Task: estimate the r2SCAN+rVV10 result for rhombohedral Ag1 Bi2 S3 Te1 (#166).
Answer: avg. Bader charge (Ag) 0.43 e, avg. Bader charge (Bi) 1.23 e, avg. Bader charge (Te) -0.33 e and avg. Bader charge (S) -0.86 e